DFT results

| compound | system | theory | remark | result |
|---|---|---|---|---|
| initially unpassivated, dimerized silicon (100) in the buckled p(2×2) structure, after adsorbing 1.7 sulfur atoms per nm² | reaction S(g) → S(surface), surface area of 1.18 nm² per cell | HSE06//r2SCAN+rVV10 | r2SCAN+rVV10 missed its lab check on metals | integral reaction energy at this coverage, averaged from zero coverage -4.77 eV |
| initially clean Au(100) after adsorption of 0.7 Cl atoms per nm² | reaction Cl(g) → Cl(surface), surface area of 1.34 nm² per cell | r2SCAN+rVV10 | this method missed its lab check | integral reaction energy at this coverage, averaged from zero coverage -2.88 eV |
| 0.8 O per nm² adsorbed on Ge(100)-(2×1) with both atoms of every dimer singly capped by H | reaction H2O(g) → O(surface) + H2(g), surface area of 1.28 nm² per cell | (RPA+rSE)@PBEsol//r2SCAN+rVV10 | r2SCAN+rVV10 missed its lab check on metals | integral reaction energy at this coverage, averaged from zero coverage -0.18 eV |
| 4H-SiC(11-20), clean before adsorbing 1.9 Cl nm⁻² | reaction 1/2 Cl2(g) → Cl(surface), surface area of 1.07 nm² per cell | RPBE//r2SCAN+rVV10 | r2SCAN+rVV10 missed its lab check on metals | integral reaction energy at this coverage, averaged from zero coverage -1.84 eV |
| initially bare Rh(111), after adsorbing 16.1 Cl per nm² | reaction HCl(g) → Cl(surface) + 1/2 H2(g), 0.75 nm² cell | r2SCAN+rVV10 | this method missed its lab check; a rebuilt layer, which a real surface needn't reach; r2SCAN+rVV10's magnetism here may be an artefact | integral reaction energy at this coverage, averaged from zero coverage -0.44 eV |
| Cl/InP(110) with 4.1 Cl atoms nm⁻² adsorbed on the originally clean surface | reaction 1/2 Cl2(g) → Cl(surface), surface area of 1.47 nm² per cell | r2SCAN+rVV10 | this method missed its lab check on metals; a rebuilt layer, which a real surface needn't reach | avg. reaction energy, initial coverage 2.7 nm⁻², final coverage as stated -1.99 eV |
| initially clean W(110) after adsorption of 10.6 Br atoms per nm² | reaction Br(g) → Br(surface), surface area of 0.85 nm² per cell | RPBE//r2SCAN+rVV10 | r2SCAN+rVV10 missed its lab check | integral reaction energy at this coverage, averaged from zero coverage -2.43 eV |
| tetragonal SrTiO3(001) with TiO2 termination, initially bare, after exchange of 2.5 O/nm², each for 2 Br | reaction O(surface) + 2 HBr(g) → 2 Br(surface) + H2O(g), surface area of 1.21 nm² per cell | HSE06//r2SCAN+rVV10 | not checked against measurements; a rebuilt layer, which a real surface needn't reach | integral reaction energy at this coverage, averaged from zero coverage -1.81 eV; avg. reaction energy, initial coverage 0.8 nm⁻², final coverage as stated -1.71 eV |
| Br/ZrN(100) with 2.4 Br atoms nm⁻² adsorbed on the originally clean surface | reaction 1/2 Br2(g) → Br(surface), surface area of 0.84 nm² per cell | RPBE//r2SCAN+rVV10 | not checked against measurements | integral reaction energy at this coverage, averaged from zero coverage -2.46 eV; avg. reaction energy, initial coverage 1.2 nm⁻², final coverage as stated -2.32 eV |
| β-Si3N4(10-10) with 4.5 NH2 and 4.5 NH per nm², after adsorbing 6.0 HCl per nm² | reaction HCl(g) → HCl(surface, split or whole), surface area of 1.32 nm² per cell | HSE06//r2SCAN+rVV10 | not checked against measurements | integral reaction energy at this coverage, averaged from zero coverage -0.92 eV; avg. reaction energy, initial coverage 4.5 nm⁻², final coverage as stated -0.60 eV |
| initially bare GaN(10-10), after replacing 2 N by 3 O at 4.1 places per nm² | reaction 2 N(surface) + 3 H2O(g) → 3 O(surface) + 2 NH3(g), surface area of 0.99 nm² per cell | rev-vdW-DF2//r2SCAN+rVV10 | not checked against measurements | integral reaction energy at this coverage, averaged from zero coverage -2.74 eV; avg. reaction energy, initial coverage 3.0 nm⁻², final coverage as stated -2.40 eV |
| initially clean Ir(100) after adsorption of 27.2 F atoms per nm² | reaction HF(g) → F(surface) + 1/2 H2(g), surface area of 1.18 nm² per cell | RPBE//r2SCAN+rVV10 | r2SCAN+rVV10 missed its lab check; a rebuilt layer, which a real surface needn't reach | integral reaction energy at this coverage, averaged from zero coverage 0.95 eV |
| α-cristobalite SiO2(101), reconstructed and bearing NH2, with 4.9 HCl nm⁻² adsorbed | reaction HCl(g) → HCl(surface, split or whole), surface area of 1.63 nm² per cell | rev-vdW-DF2//r2SCAN+rVV10 | not checked against measurements; the surface is metastable, as it has a lower form | integral reaction energy at this coverage, averaged from zero coverage -0.96 eV; avg. reaction energy, initial coverage 3.7 nm⁻², final coverage as stated -1.01 eV |
| rearranged form of hydroxylated hexagonal La2O3(0001), with OH, after replacing 2.5 OH per nm² by Br | reaction OH(surface) + 1/2 Br2(g) → Br(surface) + 1/2 O2(g) + 1/2 H2(g), 1.20 nm² cell | r2SCAN+rVV10 | not checked against measurements; a rebuilt layer, which a real surface needn't reach | integral reaction energy at this coverage, averaged from zero coverage 0.62 eV |
| initially clean Nb(110) after adsorption of 6.5 O atoms per nm² | reaction O(g) → O(surface), surface area of 0.92 nm² per cell | RPBE//r2SCAN+rVV10 | r2SCAN+rVV10 missed its lab check | integral reaction energy at this coverage, averaged from zero coverage -7.30 eV |
| fluorinated anatase TiO2(101), with 5.2 terminal F and 5.2 bridging F per nm², after adsorbing 6.9 HF per nm² | reaction HF(g) → HF(surface, split or whole), 1.16 nm² cell | rev-vdW-DF2//r2SCAN+rVV10 | not checked against measurements; a rebuilt layer, which a real surface needn't reach | integral reaction energy at this coverage, averaged from zero coverage -0.71 eV; avg. reaction energy, initial coverage 5.2 nm⁻², final coverage as stated -0.73 eV |